DFT results

DFT-PBEsol run on Cu (space group Fm-3m), platinum as a solute on the (100) face, unreconstructed vicinal (9 -1 1) surface, steps along [011], terrace width 11.4 Å, one Pt per 7.6 Å of step length, Pt adatom at a terrace site finished: height h above the ideal (unrelaxed) terrace = 1.60 Å, nearest Pt–Cu separation = 2.44 Å
DFT-PBEsol run on Ru (space group P6_3/mmc), tungsten as a solute on the (0001) face, unreconstructed vicinal (01-19) surface, close-packed B steps (triangular microfacet) alternating with A steps, mean terrace width 10.5 Å, W substituting for a surface Ru atom at the terrace center, one W per 8.1 Å of step length finished: height h above the ideal (unrelaxed) terrace = -0.05 Å, nearest W–Ru separation = 2.57 Å
DFT-PBEsol run on Co (space group Fm-3m), silver as a solute on the (111) face, Ag adsorbed at a threefold hcp site on the terrace, one every 7.3 Å along the step direction, unreconstructed (332) vicinal with 11.3 Å wide terraces and close-packed type-B steps (triangular microfacets) finished: height h above the ideal (unrelaxed) terrace = 2.08 Å, nearest Ag–Co separation = 2.56 Å